Calculated properties

Task: estimate the r²SCAN result for LaScP [P4/nmm].
Answer: size of the Sc NMR quadrupolar coupling CQ 7.51 MHz, highest nuclear quadrupole resonance frequency of scandium 1.61 MHz, principal EFG component Vzz at the P site 1.42 ×10²¹ V/m² and asymmetry parameter η of the P EFG tensor 0.00

Q: What does r²SCAN give for Ge2KLuO6 [C2/c]?
A: The electron DOS mass mde is 0.44 mₑ, the effective density of states at the conduction band edge at room temperature is 7.4e+18 per cm³, the energy separation between the two lowest conduction bands is 1.63 eV, the effective mass (holes) is 3.7 mₑ, the valence band DOS mass is 3.3 mₑ and the valence band effective density of states Nv at room temperature is 1.5e+20 per cm³.

Q: What does r²SCAN give for Ca3In4Mg4 [Immm]?
A: The L* value is 85, the a* coordinate in CIELAB color space is -2, the CIELAB yellow-blue coordinate b* is 2 and the chroma in the CIE L*a*b* colour space is 3.

Q: What does HSE give for AgCu2F8 [P2_1/c]?
A: The max. abs. magnetic moment per Ag atom (within atomic spheres) is 0.64 μ_B.

Task: estimate the r²SCAN result for Zr6CuAl [I4/mmm].
Answer: width of the energy range where the principal components of Re ε differ in sign 0.00 eV and average interband ε₂ between 800 and 2500 nm 40

Q: What does r²SCAN give for Al3CoY2 [P6_3/mmc]?
A: The mean atomic volume is 18.9 Å^3/atom.

Task: estimate the r²SCAN result for ZrPt2Zn3 [P6/mmm] (remark: metallic, and in good metals electrons carry most of the heat).
Answer: ratio of bulk to shear moduli (K/G) 2.53, longitudinal wave velocity 4.66 km s⁻¹, vt 2.37 km s⁻¹, Debye-averaged speed of sound 2.66 km s⁻¹, Debye temperature 314 K and κL,min 0.82 W/m-K

Q: What does r²SCAN+rVV10 give for Rb2Ba3Br8 [C2/m]?
A: The closest Ba–Br contact distance is 3.16 Å and the closest Rb–Br contact distance is 3.41 Å.